Compound & Space group & System & Method & Remark & Result \\
\hline
La₃Ni₂In₃ & P6̄2m & - & DFT-r2SCAN & - & magnetic moment per atom 0.00 μB/atom \\
V4Mo2O13 & P1 & - & r²SCAN+U & - & heat of formation -2.18 eV per atom \\
BiMo₂O₇(O₃) & P2₁/m & - & r²SCAN+rVV10 & the magnetic order is undecided & magnetic moment per atom 0.08 μB/atom \\
LaAl₄ & I4/mmm & - & DFT-r2SCAN & - & K_0 73 GPa \\
MgSb2(PO4)2(OH)2 & P1 & - & diffusion Monte Carlo on cohesion (with LDA's fixed nodes, against r²SCAN) & - & change in cohesive energy on going from DFT to diffusion QMC -0.03 eV per atom \\
BaCaCoN₂ & C2/m & (111̄) slab & DFT-r2SCAN & - & E_surf 0.65 J/m2 \\
Zn2Co3O8 & P63mc & - & DFT-r2SCAN & the magnetic order is undecided & site magnetic moment (max.) 0.65 μB; net magnetization 0.28 T; FM stabilisation energy against the most favourable competing order 0.0 meV per magnetic atom \\
antifluorite Rb2Te & Fm-3m & - & r²SCAN+rVV10 & - & K_0 13 GPa \\
BaMn₂O₄ & Pbcn & - & r²SCAN+U & - & modulus of rigidity 41 GPa; elastic modulus (E) 107 GPa \\
KCuSe₂ & Pmmm & - & DFT-HSE06 & - & computed band gap E_g 0.00 eV \\
MgMnF₆ & R3̄ & double counting: following, bands: pbesol, kelvin: 1000 & PBEsol+DMFT at 1000 K, paramagnetic & - & DMFT spectral gap in the paramagnetic state 3.29 eV; largest long-lived local moment along one axis in paramagnetic DMFT 2.95 μB; largest single-axis instantaneous local moment from dynamical mean-field theory 3.10 μB \\
Cu2SnTe2S & Cmc21 & (010) surface & DFT-r2SCAN & - & E_surf 0.27 J/m2 \\
CaAl₂O₄ & P2₁ & - & DFT-r2SCAN & - & magnetic moment per atom 0.00 μB/atom \\
InAsO4 & I41/a & (001) surface & DFT-r2SCAN & - & E_surf 0.65 J/m2 \\
K₂Cu(CO₃)₂ & Fdd2 & - & r²SCAN+rVV10 & - & modulus of rigidity 16 GPa; elastic modulus (E) 43 GPa \\
CoTi₂S₄ & C2/m & - & r²SCAN+DMFT at 600 K with a fixed double counting, paramagnetic & - & DMFT spectral gap in the paramagnetic state 0.0 eV; instantaneous local moment (DFT+DMFT) 1.709 μB; long-lived local magnetic moment (DMFT) 1.33 μB \\
elpasolite K₂LiAlF₆ & - & (210) slab & DFT-r2SCAN & - & E_surf 0.59 J/m2 \\
KLi₂FeO₃ & Cmcm & - & DFT-r2SCAN & - & ρ 3.11 g/cm3; E_compound − E_competing phases 64 meV/atom; E_coh per atom 4.27 eV per atom \\
Ba₈Mn₈O₂₃ & Amm2 & - & r²SCAN+U & - & modulus of rigidity 46 GPa; elastic modulus (E) 119 GPa \\
SiSb & P6̄m2 & - & DFT-r2SCAN & - & magnetic moment per atom 0.00 μB/atom \\
cubic perovskite RbSrCl₃ & - & (310) slab & r²SCAN+rVV10 & perhaps lowered by a distortion & E_surf 0.30 J/m2 \\
TiCoP & Pnma & - & r²SCAN+DMFT at 600 K with a fixed double counting, paramagnetic & - & DMFT spectral gap in the paramagnetic state 0.0 eV; DMFT mass enhancement 1.20; DMFT Sommerfeld coefficient C_el/T per formula unit 1.1 mJ/(mol K²); largest single-axis instantaneous local moment from dynamical mean-field theory 1.59 μB; largest long-lived local moment along one axis in paramagnetic DMFT 0.00 μB \\
CeCoSi3 & I4mm & - & DFT-r2SCAN & - & ρ 5.87 g/cm3; E_compound − E_competing phases -29 meV/atom; E_coh per atom 5.19 eV per atom; D(E_F) 0.58 per eV per atom \\
MnFe2Ga3 & C2/m & - & DFT-r2SCAN & - & heat of formation -0.15 eV per atom \\